First-principles data

When the removal of one surface atom as H2O(g) on amorphous HfO2 with 6.7 OH per nm², after adsorbing 6.7 HCl per nm² (1.20 nm² cell) is calculated with RPBE//r2SCAN+rVV10 (remark: not checked against measurements; a rebuilt layer, which a real surface needn't reach; an upper bound; one patch of a glass that a learned potential made), the energy cost of removal at the easiest site found, with any ligands abstracted from the surface is 0.45 eV.

We ran harmonic transition-state theory on RPBE//rev-vdW-DF2 on the reaction Ni(tmeda)Cl2* → Ni(tmeda)Cl* + Cl* on Al/Ni-terminated NiAl(110) precovered with 6.1 Cl per nm² (1.64 nm² cell, tmeda: tetramethylethylenediamine) (remark: the barrier may be too high, as the path starts above the reactants' lowest state; the layer rearranges into a higher form than its reference, and a lower one may exist; the search may have missed a lower arrangement of the layer; any barrier to entering the layer is left out; no saddle was found on the path; may be too fast, as any rise to the separated fragments isn't counted; may be bound too weakly, as this method favours another spin) and found that its log10(reaction probability per collision from the gas) at 300 °C, site blocking by the layer ignored is -16.3.

We ran ωB97M-V/SMD//B3LYP-D4 on HO₂⁻ cleavage of the Si–N bond in Si(NHSiH₃)(NH₂)₂–NHSiH₃ (Si3N4 cluster model) in aqueous solution, without O–O bond scission (3 additional explicit H₂O, etchant at 1 mol L⁻¹, associative reaction path) (remark: this method missed its lab check) and found that its Gibbs free energy of association of the separated reactants into the reactant complex at 25 °C is 22.2 kJ/mol, its Gibbs energy of the addition intermediate at 25 °C measured from the isolated reactants is 39.1 kJ/mol, its ΔG(TS2, Si–N cleavage + H transfer) vs. separated reactants at 25 °C is 57.1 kJ/mol and its free energy of the product complex with respect to the isolated reactants at 25 °C is -18.2 kJ/mol.

We ran RPBE ΔSCF on r2SCAN+rVV10 geometries on a Ti atom (bonded to 4 I, and to 4 Mo of the surface) of intact adsorbed TiI4 on clean (110) surface of molybdenum (0.89 nm⁻² coverage) (remark: not checked against measurements; partly dissociated, with a bond stretched by over 18%; at best metastable, as a reacted form is lower; less sure for a transition metal in a compound) and found that its core-level Ti 2p3/2 binding-energy shift (relative to Ti bonded to 4 I in gaseous titanium tetraiodide, after adding the adsorbate-free surface's work function) is -4.45 eV.

We ran PBEsol on europium-doped HfO₂ in the polar Pca2_1 phase, Eu on 18.8% of cation sites with compensating V_O on 4.69% of O sites (mechanically free, single Hf₂₆Eu₆O₆₁ SQS, monodomain, long axis as 1, polarization as 3, sign of P taken from the fluorite reference) (remark: not checked against measurements; the polar phase is strongly distorted; a more distorted form of the stress-free polar phase is lower) and found that its elastic stiffness constant C44 is 66 GPa, its elastic stiffness constant C55 is 60 GPa and its elastic stiffness constant C66 is 70 GPa.

When an isolated pair of neutral Lu and Ta atoms (lowest electronic state found, classical scattering by the repulsive part of the potential, by centre-of-mass energy) is calculated with scalar-relativistic PBE0 (remark: not checked against measurements), the momentum-transfer cross section at 100 eV is 5.03 Å², the momentum-transfer cross section at 300 eV is 3.38 Å², the momentum-transfer cross section at 1000 eV is 2.06 Å² and the momentum-transfer cross section at 3000 eV is 1.23 Å².

When one He atom in a-MgSiO₃ (at one cell's bottleneck, in a ring of 1 Mg, 4 Si and 5 O atoms, centred 1.71 Å from the nearest atom of the undisturbed glass, closest contact He to O 2.12 Å, at the transition state) is calculated with r2SCAN+rVV10 (remark: a learned potential made the glass), the ω_harm of the guest (highest mode, fixed host) is 710 cm-1 and the 2nd highest harmonic vibrational wavenumber of the guest in the rigid glass is 430 cm-1.

When a free-standing wire, 0.97 nm across and running along [100], of PdSi (palladium monosilicide) [Pnma] (28-atom Pd₁₄Si₁₄ repeat unit) is calculated with PBEsol on rescaled r2SCAN geometries (remark: not checked against measurements; partly reconstructed from the ideal cut), the formation energy per atom relative to the parent bulk crystal at 0 K is 0.565 eV per atom and the energy relative to bulk, normalised to the nominal surface area (T = 0 K) is 1.50 J m-2.

When an O atom (bonded to 3 In and 1 Zn; 2.90 Å from the defect) at interstitial H (charge +1; as a hydroxyl; nearest metals Ga at 2.5 Å, In at 2.6 Å, In at 2.7 Å, In at 2.8 Å and In at 2.8 Å) in a-In–Ga–Zn–O with cation ratio In:Ga:Zn = 3:2:1 is calculated with LAK on r2SCAN geometries (remark: such values missed their lab check; a learned potential made the glass), the ¹⁷O quadrupole coupling constant (C_Q) is 0.95 MHz.

We ran PBE0-D3(BJ)/SMD//B3LYP-D4 on the aqueous cleavage of the Ge-Si bond of Ge(OH)2-Si on an edge of a ten-atom cage cut from silicon and capped with H, as on a (100) face, with Si elsewhere (a cluster model of SiGe) by HF (3 additional explicit H₂O, etchant at 1 mol L⁻¹, associative reaction path) (remark: this method missed its lab check) and found that its Gibbs free energy of association of the separated reactants into the reactant complex at 25 °C is 10.7 kJ/mol, its free energy of the Ge–F bond-forming transition state TS1 relative to the isolated reactants at 25 °C is 65.9 kJ/mol, its Gibbs free energy of the first intermediate (adduct) relative to the separated reactants at 25 °C is 61.7 kJ/mol, its G_rel of intermediate 2 after bond scission and attachment of a new group to the center (25 °C, reference: separated reactants) is 121.2 kJ/mol, its ΔG(separated reactants → TS3) at 25 °C with 2 H transfers in TS3 is 120.6 kJ/mol and its free energy of the product complex with respect to the isolated reactants at 25 °C is 19.2 kJ/mol.

We ran r2SCAN on an O atom (bonded to 1 In and 2 Ga; 2.42 Å from the defect) at interstitial H (charge -1; as H on metal; nearest metals Zn at 1.7 Å, Ga at 2.0 Å, In at 2.2 Å, In at 2.3 Å and Zn at 2.9 Å) in a-In–Ga–Zn–O with cation ratio In:Ga:Zn = 2:3:1 (remark: such values missed their lab check; a learned potential made the glass; usually not the lowest form at this charge) and found that its ¹⁷O quadrupole coupling constant (C_Q) is 4.60 MHz and its η (EFG) is 0.22.

We ran LAK ΔSCF on r2SCAN geometries on an O atom (bonded to 3 W at 2.06 to 2.35 Å and 1 Hf at 2.06 Å; 2.6 Å from the defect's centre; 1.4 Å outside the electrode's outer plane) at interstitial O (1.3 Å outside the electrode's outer plane) in a stack of amorphous HfO2 between W(110) electrodes with 6.2 more O per nm² (remark: atoms' shifts narrowly missed their lab check; one small model of the interface; the stack has a lower, rebuilt form; includes a wider rearrangement of the stack; the shift's zero is unsure by a few tenths of an eV) and found that its O 1s XPS peak shift toward higher binding energy relative to the mean line of defect-free a-HfO₂ at 3–5.5 Å from the metal is 0.02 eV.